Computed values

crystal  system  functional  remark  result
a 2-atom Ir cluster on monolayer WSe2  lowest flat-lying form  r²SCAN+rVV10  the flat form isn't level  shortest Ir-Ir distance within the cluster 2.41 Å; shortest distance to a surface Se atom 2.32 Å; net Bader charge on the cluster -0.17 e; net Hirshfeld spin moment on the cluster 1.7 μB; adhesion energy against the free cluster frozen in this shape (positive if bound) 2.37 eV
6-atom Ir cluster on the Ti(0001) surface  lowest-energy flat-lying configuration  PBEsol  the program warned about an electronic state; the slab's magnetism may be an artefact  shortest Ir-Ir distance within the cluster 2.61 Å; shortest distance to a surface Ti atom 2.30 Å; net Hirshfeld spin moment on the cluster 0.0 μB; adhesion energy against the free cluster frozen in this shape (positive if bound) 38.78 eV
Ir_4 cluster on a 1T-PtSe₂ monolayer  lowest-energy flat-lying configuration  r²SCAN+rVV10  the program warned about an electronic state  shortest Ir-Ir distance within the cluster 2.34 Å; shortest distance to a surface Se atom 2.33 Å; net Bader charge on the cluster 0.07 e; net Hirshfeld spin moment on the cluster 0.5 μB; adhesion energy against the free cluster frozen in this shape (positive if bound) 4.87 eV
a 2-atom Ir cluster on TiN(111), with a full layer of O in the places of the next N, and H on one O in three  lowest heaped or upright form  r²SCAN+rVV10  an idealized termination  shortest Ir-Ir distance within the cluster 2.24 Å; shortest distance to a surface O atom 2.06 Å; net Bader charge on the cluster 0.02 e; net Hirshfeld spin moment on the cluster 3.8 μB; adhesion energy against the free cluster frozen in this shape (positive if bound) 1.92 eV
2-atom Ir cluster on Si(100)-(2×1):H with one H on each dimer atom  putative ground state, reactive adsorption included  r²SCAN+rVV10  it reacts with the surface, and a lower structure may well be missing  shortest Ir-Ir distance within the cluster 2.58 Å; shortest distance to a surface H atom 1.61 Å; net Hirshfeld spin moment on the cluster 0.0 μB; adhesion energy against the free cluster frozen in this shape (positive if bound) 8.60 eV
Ir_4 on clean GaN(101̄0)  lowest-energy flat-lying configuration  r²SCAN+rVV10  the flat form isn't level  shortest Ir-Ir distance within the cluster 2.37 Å; shortest distance to a surface N atom 1.98 Å; net Bader charge on the cluster -0.12 e; net Hirshfeld spin moment on the cluster 3.8 μB; adhesion energy against the free cluster frozen in this shape (positive if bound) 9.52 eV
4-atom iridium nucleus on the clean α-MoO₃(010) surface  lowest-energy flat-lying configuration  r²SCAN+rVV10  -  shortest Ir-Ir distance within the cluster 2.42 Å; shortest distance to a surface O atom 1.92 Å; net Bader charge on the cluster 1.66 e; net Hirshfeld spin moment on the cluster 0.0 μB; adhesion energy against the free cluster frozen in this shape (positive if bound) 8.31 eV
Ir_4 on single-layer MoTe₂  lowest-energy flat-lying configuration  r²SCAN+rVV10  the flat form isn't level  shortest Ir-Ir distance within the cluster 2.47 Å; shortest distance to a surface Te atom 2.49 Å; net Bader charge on the cluster -0.95 e; net Hirshfeld spin moment on the cluster 0.0 μB; adhesion energy against the free cluster frozen in this shape (positive if bound) 5.18 eV